First-principles data

amorphous phase of InGaZnO4 (270 K/ps quench), O atom (neighbours Ga at 1.83 Å (which has 4 O), Zn at 1.93 Å (4 O), In at 2.10 Å (5 O)), no defects, quench #1, broadening = 1 eV, energy calibrated to expt. ZnO peak | LAK with a full core hole on r2SCAN geometries (remark: such values missed their lab check; a learned potential made the glass) | onset of the O K-edge absorption (where the cross-section reaches 0.25 Mb): 531.92 eV | centroid of the O K-edge absorption (over 528 to 548 eV): 538.38 eV | peak energy of the O K-edge absorption (1st of 2 peaks): 534.8 eV | peak energy of the O K-edge absorption (2nd of 2 peaks): 538.4 eV